1. rhombohedral CCaO3 (R32): r2SCAN maximum thickness-extensional electromechanical coupling k_t² 2.2 %, maximum longitudinal piezoelectric strain coefficient 18.3 pC/N, maximum longitudinal piezoelectric constant e33 0.47 C m⁻², maximum piezoelectric voltage constant g33 190.9 mV m/N, hydrostatic charge constant (dh) 0.0 pC/N, maximum shear piezoelectric coefficient 54.1 pC/N
2. orthorhombic ordered Zr0.5Ti0.5O2 (P21212): r2SCAN maximum thickness-extensional electromechanical coupling k_t² 0.0 %, maximum longitudinal piezoelectric strain coefficient 0.6 pC/N, maximum longitudinal piezoelectric constant e33 0.01 C m⁻², maximum e31,f 0.65 C m⁻², maximum piezoelectric voltage constant g33 1.0 mV m/N, maximum piezoelectric energy-harvesting FOM (e31,f)²/(ε_0ε_r) 1.8 GPa